Computed values

harmonic transition-state theory on r²SCAN+rVV10//rev-vdW-DF2 gives SiBrI(ads) → SiI(ads) + Br(ads) on C54-TiSi2(131) (Si/Ti termination, a < b < c) (remark: the same calculation in rev-vdW-DF2 missed its lab check on barriers; further bonds break past the saddle) a common logarithm of the rate constant of the back reaction in s⁻¹ per site, at 300 °C and unit coverages of 7.6.